Computed values

The reaction C4H12NSi* + H2 → C4H13NSi + H* at a full inhibitor layer of bis(dimethylamino)dimethylsilane (bound by SiMe2(NMe2)2 + H* → SiC4H12N* + C2H7N; 2.0 per nm²) on β-Si3N4(0001) with 6.0 OH and 6.0 NH per nm² (1.50 nm² cell, gas at 10 Pa) was studied in transition-state theory on ωB97M-V//r2SCAN+rVV10 (remark: r2SCAN+rVV10 missed its lab check on layers' densities and losses; the slab has a lower form), where its log10 of the net rate per site in s⁻¹ at 150 °C, ignoring competing reactions equals -29.3, its log10 of the net rate per site in s⁻¹ at 250 °C, ignoring competing reactions equals -23.1, its log10 of the net rate per site in s⁻¹ at 350 °C, ignoring competing reactions equals -19.0 and its log10 of the net rate per site in s⁻¹ at 450 °C, ignoring competing reactions equals -15.9.
Within transition-state theory on r2SCAN+rVV10, the reaction [C2H3O2]* + MoCl5 → Cl* + [C2H3O2]MoCl4 at a full inhibitor layer of acetic acid (bound by AcOH + OH* → C2H3O2* + H2O; 0.7 per nm²) on SiOCH model surface of methylated a-SiO2 (2.8 Si-CH3/nm², 1.4 OH/nm²) (lateral cell area 1.45 nm², under 10 Pa of gas) (remark: not checked against measurements; from a constrained structure, not a true saddle; one patch of a glass that a learned potential made; the slab may have a lower form; with estimated vibrations) is found to have a log10 of the net rate per site in s⁻¹ at 250 °C, ignoring competing reactions of -7.7, a log10 of the net rate per site in s⁻¹ at 400 °C, ignoring competing reactions of -6.2 and a log10 of the net rate per site in s⁻¹ at 550 °C, ignoring competing reactions of -5.2.
Within transition-state theory on optB88-vdW//r2SCAN+rVV10, the reaction SiMe3(OMe) → SiMe3* + OMe* (SiMe3(OMe) = methoxytrimethylsilane) on a-Al2O3 with an OH site density of 7.2 sites/nm² (lateral cell area 1.11 nm², under 10 Pa of gas) (remark: r2SCAN+rVV10 missed its lab check on sticking probabilities; one patch of a glass that a learned potential made; the product can fall back, so it assumes a further step that takes 1 s; the product is barely a minimum; the slab has a lower form; with estimated vibrations) is found to have a log10 of the net rate per site in s⁻¹ at 150 °C, ignoring competing reactions of -13.9, a log10 of the net rate per site in s⁻¹ at 250 °C, ignoring competing reactions of -14.2, a log10 of the net rate per site in s⁻¹ at 350 °C, ignoring competing reactions of -14.3 and a log10 of the net rate per site in s⁻¹ at 450 °C, ignoring competing reactions of -14.4.
The reaction [C2H3O2]* + Mo(NMe2)4 → NMe2* + [C2H3O2]Mo(NMe2)3* (Mo(NMe2)4 = tetrakis(dimethylamido)molybdenum) at a full inhibitor layer of acetic acid (bound by AcOH → C2H3O2* + ½ H2; 7.4 per nm²) on pristine W(110) (lateral cell area 1.48 nm², under 10 Pa of gas) was studied in transition-state theory on optB88-vdW//r2SCAN+rVV10 (remark: not checked against measurements; from a constrained structure, not a true saddle; the final products' energy is unknown; with estimated vibrations), where its log10 of the net rate per site in s⁻¹ at 150 °C, ignoring competing reactions equals -96.1, its log10 of the net rate per site in s⁻¹ at 250 °C, ignoring competing reactions equals -78.9 and its log10 of the net rate per site in s⁻¹ at 350 °C, ignoring competing reactions equals -67.2.
The reaction C6H13S* + H2 → HexSH + H* at a full inhibitor layer of hexanethiol (bound by HexSH → C6H13S* + ½ H2; 5.7 per nm²) on bare Ru(0001) (1.57 nm² cell, gas at 10 Pa) was studied in transition-state theory on rev-vdW-DF2//r2SCAN+rVV10 (remark: r2SCAN+rVV10 missed its lab check on layers' densities and losses; a higher saddle may lie on the way; a lower path may exist; the loss may only thin the layer), where its log10 of the net rate per site in s⁻¹ at 150 °C, ignoring competing reactions equals -14.9, its log10 of the net rate per site in s⁻¹ at 250 °C, ignoring competing reactions equals -10.3, its log10 of the net rate per site in s⁻¹ at 350 °C, ignoring competing reactions equals -7.2 and its log10 of the net rate per site in s⁻¹ at 450 °C, ignoring competing reactions equals -5.1.
The reaction O-[C3H7Cl2Si]* + Hf(NMe2)4 → O-Hf(NMe2)3* + [C3H7Cl2Si]NMe2* (Hf(NMe2)4 = tetrakis(dimethylamido)hafnium) at a full inhibitor layer of trichloro(propyl)silane (bound by Si(nPr)Cl3 + H* → SiC3H7Cl2* + HCl; 2.5 per nm²) on a-HfO2 with an OH site density of 6.7 sites/nm² (lateral cell area 1.19 nm², under 10 Pa of gas) was studied in transition-state theory on rev-vdW-DF2//r2SCAN+rVV10 (remark: not checked against measurements; one patch of a glass that a learned potential made; other bonds change too; with estimated vibrations), where its log10 of the net rate per site in s⁻¹ at 150 °C, ignoring competing reactions equals -30.8, its log10 of the net rate per site in s⁻¹ at 250 °C, ignoring competing reactions equals -26.2 and its log10 of the net rate per site in s⁻¹ at 350 °C, ignoring competing reactions equals -23.3.